Calculations on cubic Ag1 Gd2 Hg1 (space group Fm-3m) with r²SCAN yield an unscreened Drude plasma energy of 3.15 eV, a ħω of the lowest plasmon of 11.37 eV, a total solar absorptance of an opaque surface of 45 %, a T_lum (film thickness 10 nm) of 32 % and a mean interband ε″ (800–2500 nm) of 31.